Within r²SCAN, SrLaAuIn (space group F-43m) is found to have a plasma energy ħω_p of 4.45 eV, a root-mean-square Fermi velocity of 5.34 ×10⁵ m/s and a ρ_0λ product of 15.1 ×10⁻¹⁶ Ω m².
Sr3Zn2Sn4 (space group C2/m) was studied in r²SCAN, where its shear modulus equals 28.4 GPa, its Young's modulus (Y) equals 69.2 GPa, its Poisson's ratio σ equals 0.22, its mass density equals 5.40 g/cc, its bulk modulus under hydrostatic loading equals 39.0 GPa and its A_U equals 0.45.
RbHoSnI6 (space group P312) was studied in r²SCAN+rVV10 shifted to the HSE06 gap, where its n_o(589 nm) equals 2.26 and its real part of the refractive index for E ∥ c at 589 nm equals 2.16.
CsRb2Mg2Cl7 (space group I4/mmm) was studied in r²SCAN+rVV10, where its conduction-band density-of-states effective mass equals 0.44 mₑ, its effective density of states in the conduction band at room temperature equals 7.4e+18 cm⁻³, its ΔE to next CB equals 0.61 eV, its m_h* equals 4.9 mₑ, its m_h* (DOS) equals 7.0 mₑ and its hole effective density of states (Nv) at room temperature equals 4.7e+20 cm⁻³.
Within r²SCAN+U, CeNp3O8 (space group Cmmm) is found to have a shortest Np–O distance of 2.35 Å and a shortest Ce–O distance of 2.36 Å.
Within r²SCAN+rVV10, C24H30O18P6Tb2 (space group P-1) (remark: 4f levels left out) is found to have a band-gap shift per unit pressure of -73.5 meV/GPa, a computed change in band gap per unit volumetric strain of 1.28 eV, a computed dE_g^dir/d ln V of 1.23 eV and a bulk modulus under hydrostatic loading of 17.4 GPa.
Ni8SiAs2 (space group C2/m) was studied in r²SCAN, where its shear modulus equals 50.8 GPa, its Young's modulus (Y) equals 140 GPa, its Poisson's ratio σ equals 0.38, its mass density equals 8.57 g/cc, its bulk modulus under hydrostatic loading equals 190 GPa and its A_U equals 1.6.
Within r²SCAN, ordered Hf2.5Zr0.5Zn2 (space group P4/mmm) is found to have a Bader volume averaged over Hf sites of 18.5 Å3, a Bader volume averaged over Zr sites of 19.4 Å3 and a Bader volume averaged over Zn sites of 19.0 Å3.
NaRa2AmO6 (space group Fm-3m) was studied in r²SCAN shifted to the HSE06 gap, where its E_onset (direct absorption, α = 10/μm) equals 4.50 eV, its α_dir(589 nm) equals 0.00 per μm and its ideal PCE at 0.5 μm absorber thickness (direct transitions only) equals 0.0 %.
Within r²SCAN, FeNi5Al2 (space group Pbam) is found to have a mean Bader effective charge Q_B of Fe of 0.21 e, a mean Bader effective charge Q_B of Ni of -0.83 e and a mean Bader effective charge Q_B of Al of 1.96 e.
Within r²SCAN, NiAsS (space group P213) is found to have a reflectivity for light of wavelength 450 nm of 48 %, a reflectivity for light of wavelength 550 nm of 42 %, a reflectivity for light of wavelength 633 nm of 44 % and a reflectivity for light of wavelength 650 nm of 45 %.
filled skutterudite PrOs4As12 was studied in r²SCAN, where its shortest Os–As distance equals 2.46 Å and its shortest Pr–As distance equals 3.25 Å.
Within r²SCAN shifted to the HSE06 gap+SOC, YbAl2Cl8 (space group I4_1/acd) is found to have a zero-frequency electronic refractive index of 1.61, an electronic dielectric constant of 2.60, an optical constant n at 589 nm of 1.63, a birefringence in the long-wavelength limit of 0.006, a birefringence value (Δn) at λ = 589 nm of 0.007 and a V-number of 45.
ScAlSn (space group Cmcm) was studied in r²SCAN, where its reflectance dip wavelength equals 560 nm and its R at the reflectance dip equals 52 %.
V6FeGa (space group Amm2) was studied in r²SCAN, where its volume magnetization μ_0M equals 0.011 T and its degree of spin polarisation at the Fermi energy equals 16 %.
Ti2Rh5Pt (space group Pbam) was studied in r²SCAN, where its Ti 3d electron count per atom (filled states) equals 2.7, its Ti 3d-band center vs. E_F (occupied states) equals -2.45 eV, its Rh 4d electron count per atom (filled states) equals 8.2, its Rh 4d-band center vs. E_F (occupied states) equals -2.85 eV, its Pt 5d electron count per atom (filled states) equals 8.8 and its Pt 5d-band center vs. E_F (occupied states) equals -3.97 eV.
Ba3AuIn (space group Fmmm) was studied in r²SCAN, where its reflectivity for light of wavelength 450 nm equals 43 %, its reflectivity for light of wavelength 550 nm equals 52 %, its reflectivity for light of wavelength 633 nm equals 51 % and its reflectivity for light of wavelength 650 nm equals 51 %.
Within r²SCAN, Na4Sc3SbSe8 (space group R-3m) is found to have a Sc 3d electron count per atom (filled states) of 1.6, a Sb 5s electron count per atom (filled states) of 1.9, a band center ε_5s − E_VBM of occupied Sb states of -7.96 eV, a Sb 5p electron count per atom (filled states) of 2.3, a Se 4p electron count per atom (filled states) of 4.9 and a band center ε_4p − E_VBM of occupied Se states of -2.38 eV.
Pd3Ag2Au6 (space group C2/m) was studied in r²SCAN, where its main component V_zz of the EFG tensor at Ag equals -0.36 ×10²¹ V/m² and its EFG asymmetry parameter η at the Ag site equals 0.26.
Within r²SCAN, RbAu(IO3)4 (space group C2) is found to have a Pugh's ratio B/G of 1.45, a longitudinal sound velocity of 2.72 km/s, a speed of sound (transverse waves) of 1.63 km/s, a Debye velocity of 1.81 km/s, a Debye temperature of 210 K and a minimal lattice thermal conductivity (k_min) of 0.51 W/m-K.
Within r²SCAN, MoCr2Ir5 (space group Fmm2) is found to have a Mo 4d electron count per atom (filled states) of 5.2, a Mo 4d-band center vs. E_F (occupied states) of -3.52 eV, a Cr 3d electron count per atom (filled states) of 5.0, a Cr 3d-band center vs. E_F (occupied states) of -2.50 eV, an Ir 5d electron count per atom (filled states) of 7.8 and an Ir 5d-band center vs. E_F (occupied states) of -3.88 eV.
Within r²SCAN+rVV10, C16H11ClN2OS2 (space group P-1) is found to have a computed E_gap of 2.4 eV.
PdAu8Al6 (space group R-3) was studied in r²SCAN, where its reflectivity for light of wavelength 450 nm equals 69 %, its reflectivity for light of wavelength 550 nm equals 70 %, its reflectivity for light of wavelength 633 nm equals 70 % and its reflectivity for light of wavelength 650 nm equals 69 %.
Ti3Sn (space group Pm-3m) was studied in r²SCAN, where its Bader volume averaged over Ti sites equals 14.8 Å3 and its Bader volume averaged over Sn sites equals 29.2 Å3.
Within r²SCAN, Ca5Pd (space group Pmma) is found to have a ħω_p (intraband, unscreened) of 2.80 eV, a minimum principal-axis bare plasma energy ħω_p,min of 2.75 eV, a lowest plasmon energy ħω_pl of 8.65 eV, a plasmonic figure of merit −ε′/ε″ at 633 nm of 1.7, a solar absorptance of an opaque sample of 29 % and a T_vis of a 10 nm film of 61 %.
Within r²SCAN, MgVPd6 (space group P4/mmm) is found to have a mean atomic volume of 15 Å³ per atom.
Within r²SCAN+rVV10, Ba2PdAu3Sb4 (space group P-4m2) is found to have a CIELAB lightness L* of 72, a CIE 1976 a* coordinate of -2, a CIELAB b* of -4 and a chroma C* of 4.
Within r²SCAN, CdTiO3 (space group Pnma) is found to have an effective mass of electrons of 1.10 mₑ.
Within r²SCAN+SOC, BaHfV2O8 (space group P-3m1) is found to have a valence-band spin splitting of 0.00 meV, a spin-splitting parameter α of the valence band of 0.00 eV Å, a magnitude of the conduction-band spin splitting of 0.00 meV and a SOC-induced spin-splitting parameter α (conduction band) of 0.00 eV Å.
Within r²SCAN+U, RaWF6 (space group C2/m) is found to have a main component V_zz of the EFG tensor at Ra of -15.1 ×10²¹ V/m², an EFG asymmetry parameter η at the Ra site of 0.85, a main component V_zz of the EFG tensor at W of -25.9 ×10²¹ V/m² and an EFG asymmetry parameter η at the W site of 0.27.
V6GeP (space group Pm-3) was studied in r²SCAN, where its main component V_zz of the EFG tensor at V equals -0.97 ×10²¹ V/m², its EFG asymmetry parameter η at the V site equals 0.83, its magnitude of the V quadrupole coupling constant equals 1.22 MHz, its highest-frequency V NQR line equals 0.241 MHz, its main component V_zz of the EFG tensor at Ge equals 0.00 ×10²¹ V/m² and its main component V_zz of the EFG tensor at P equals 0.00 ×10²¹ V/m².
VCl2F (space group C2/m) was studied in r²SCAN+U+rVV10 shifted to the HSE06 gap, where its zero-frequency electronic refractive index equals 1.91, its electronic dielectric constant equals 3.64, its optical constant n at 589 nm equals 1.99, its birefringence in the long-wavelength limit equals 0.347, its birefringence value (Δn) at λ = 589 nm equals 0.431 and its E_onset (direct absorption, α = 1/μm) equals 2.71 eV.